Calculated properties

PBE predicts that h-BN in P63/mmc (+1.5% biaxial strain in the (0001) plane) has a calculated energy band gap of 3.40 eV. When unstrained BN (hexagonal, P63/mmc) is measured, the band gap is 6.4 eV (approximate).
PBE gives tetragonal strontium molybdate ([001]–[110] shear strain: +3%) a calculated energy band gap of 3.71 eV.
PBE+D2 gives manganese phosphorus trisulfide in C2/m a calculated energy band gap of 0.31 eV. Experimentally, MnPS3 (C2/m) has a band gap of 3.0 eV (monoclinic).
HSE06@PBE gives Ca$_3$GeS in Imma (-4.5% strain applied along the [010] axis) a calculated energy band gap of 0.91 eV.